Calculated properties

YZn3Ru2 (No. 65), at the lattice parameters of YZn3Co2 by HSE06 (remark: without LO-TO splitting) → highest zone-center phonon frequency 291 cm⁻¹
WVSi2 (No. 99) by HSE06 → calculated band gap 0.00 eV
Ga2B2AsBi3 (No. 5) by r²SCAN → volume 23.6 Å³ per atom
1T-NbS2 by PBEsol+DMFT → largest lasting moment of a d shell in the paramagnet 0.168 μB, largest instantaneous moment of a d shell 1.675 μB, mass enhancement of the quasiparticles 1.120
CaNi3Al2 (P6/mmm) by HSE06 (remark: doubtful) → density of states within about 0.2 eV of the Fermi level 0.236 states/eV per atom
TaWMoSi6 (Fmm2) by vdW-DF-cx → density of states within about 0.2 eV of the Fermi level 0.274 states/eV per atom
Pt2Pd3Cu (No. 123) by LDA → density of states within about 0.4 eV of the Fermi level 1.374 states/eV per atom
CsHgBrCl2 (No. 11) by r²SCAN → mean distance from Cl to its nearest neighbour 2.504 Å